{"compound": "bare Ru(0001)", "system": "H2O adsorbed on a full inhibitor layer of benzenethiol (bound by PhSH → C6H5S* + ½ H2; 1.9 per nm²), 1.57 nm² cell", "method": "r²SCAN+rVV10", "nearest-neighbor distance from the molecule's H to surface S [angstrom]": 2.34, "adsorbate net charge from Bader analysis [e]": -0.03}